First-principles data

monoclinic K2PdHg2Cl8 in C2/m, (100) biaxial strain, ε = -1.5% by PBEsol -> strain energy per atom 1.230 meV per atom, average in-plane stress (tensile positive) -0.412 GPa
monoclinic FrRbK2Cl4 in P2/m by DD-RSH-CAM -> theoretical lowest direct band-gap energy E_dir 8.275 eV, median photon energy of the optical transitions 14.32 eV
hexagonal perovskite barium nickelate, (0001) biaxial strain, ε = +2% by PBEsol -> m_e* 1.41 mₑ
orthorhombic potassium tetrafluoromanganate(II) in Fmmm, with the lattice vectors of Rb2MnF4 by HSE06 -> theoretical E_gap 4.7 eV
rhombohedral Ru3Co2Ni5 in R-3m by PBEsol -> N(E) within ~0.2 eV of E_F 1.489 states/eV per atom, spin polarization ratio near the Fermi energy -6.07 %, largest atomic spin magnetic moment 1.053 μB
trigonal Pd3TeSSe4 in P3m1, (0001) biaxial strain, ε = +1.5% by r2SCAN+D3(BJ) -> N(E) within ~0.2 eV of E_F 0.419 states/eV per atom, strain energy per atom 4.027 meV per atom, average in-plane stress (tensile positive) 2.156 GPa
tetragonal U2PdC2 in I4/mmm by MACE-MPA-0 (machine-learned potential) -> cell volume per atom 15 A^3/atom
FeCoNi2 in I4/mmm, -1.2% biaxial strain in the (001) plane by PBEsol -> N(E) within ~0.2 eV of E_F 0.622 states/eV per atom, average Fermi velocity 3.630 10⁵ m/s, spin polarization ratio near the Fermi energy -50.20 %, largest atomic spin magnetic moment 2.672 μB, strain energy per atom 3.787 meV per atom, average in-plane stress (tensile positive) -4.643 GPa
Co4PtNi4 in I4/mmm, +2.4% uniaxial strain along [100], other dimensions held by r2SCAN -> net spin moment 1.2 μB per atom
A15 Cr3Pt, biaxially strained by +2.25% in the (111) plane, cell otherwise fixed by r2SCAN-L -> theoretical E_gap 0.0 eV
monoclinic La4Zn4Mg3In in Pm by r2SCAN -> cell volume per atom 25 A^3/atom
orthorhombic ZrRhPdCu in Pmmm by r2SCAN+SOC -> N(E) within ~0.2 eV of E_F 0.206 states/eV per atom
Ca4ZnTe4S in Immm by PET-MAD-S 1.6 (machine-learned potential) -> bulk modulus B_0 44 GPa
monoclinic Mg4Hg2SeTe5 in Cm by r2SCAN -> m_h* (harmonic average over directions) 0.301 mₑ
hexagonal YZnSn in P63/mmc, (0001) biaxial strain, ε = +1% by HSE06 -> cell volume per atom 23 A^3/atom
tetragonal Ti2SiGeO8 in I-4m2 by PBEsol (remark: without LO-TO splitting) -> maximum zone-center phonon frequency (no LO-TO splitting) 975 cm⁻¹
monoclinic ordered Ti0.5Zr0.5O2 in C2/m, ε_[001] = -3%, uniaxial by PBEsol (remark: doubtful) -> m_h* (harmonic average over directions) 3.135 mₑ
tetragonal MoPt4Ni3 in I4/mmm by PBEsol -> cell volume per atom 13 A^3/atom
monoclinic Rb2AgTlF6 in C2/m, ε_[100] = -1%, uniaxial by PBEsol -> strain energy per atom 0.207 meV per atom, tension-positive uniaxial stress -0.276 GPa
monoclinic Fe5Co2 in C2/m by MACE-MPA-0 (machine-learned potential) -> bulk modulus B_0 210 GPa
orthorhombic Sr2Sn2Bi in Cmmm by MACE-MPA-0 (machine-learned potential) -> cell volume per atom 34 A^3/atom
hexagonal TaCu3Al2 in P63/mmc by AM05 (remark: doubtful: it includes the strain energy of another functional's geometry) -> ΔE_f -0.2 eV atom⁻¹
rhombohedral InCdSb in R3m by PET-OMAD-S (machine-learned potential) -> ΔE_f 0.0 eV atom⁻¹
Al5SiS4 in I4/m, at 4 GPa by PBEsol -> volumetric strain -4.394 %
tetragonal SrFeSn2Ge in I4mm by optB88-vdW -> N(E) within ~0.2 eV of E_F 0.788 states/eV per atom, spin polarization ratio near the Fermi energy -41.55 %, largest atomic spin magnetic moment 1.355 μB
triclinic C6H28N6S6Si2 in P-1 by mBEEF (remark: doubtful: it includes the strain energy of another functional's geometry) -> ΔE_f -0.3 eV atom⁻¹
monoclinic W3Se3S2Te in Cm by LDA -> theoretical E_gap 0.6 eV
orthorhombic PbMgF4 in Cmcm by B1WC -> theoretical lowest direct band-gap energy E_dir 6.482 eV
triclinic C4H5N3O2 in P1, ε_[100] = +3%, uniaxial by HSE06+D3 -> theoretical lowest direct band-gap energy E_dir 3.359 eV, m_h* (harmonic average over directions) 1.539 mₑ
cubic NiZnAs in F-43m by PBEsol -> N(E) within ~0.2 eV of E_F 0.399 states/eV per atom, average Fermi velocity 7.195 10⁵ m/s, arithmetic mean of the Voigt and Reuss shear moduli 31.77 GPa, E_VRH 87.95 GPa, elastic constant C11 163.1 GPa, elastic constant C12 108.3 GPa
orthorhombic Mg2HgSnSe4 in Pmm2 by HSE06 (remark: doubtful: it includes the strain energy of another functional's geometry) -> ΔE_f -0.8 eV atom⁻¹
WVSSe2Te in P3m1, on the lattice of WMoSSe2Te by r2SCAN+rVV10 -> net spin moment 0.2 μB per atom